DFT results

SnHfO4 [P21/c, No. 14] by PET-OMAD-S (machine-learned potential) => incompressibility 199 GPa
AgScSeTe [R-3m, No. 166], pressure: 0.5 GPa by hybrid DFT (HSE06) => computed lowest direct bandgap 2.120 eV
ZrCaP [P4/nmm, No. 129] by DFT (PBEsol) => heat of formation -1.00 eV/atom
AlTi4O2S [P-6m2, No. 187] by rSCAN => heat of formation -1.79 eV/atom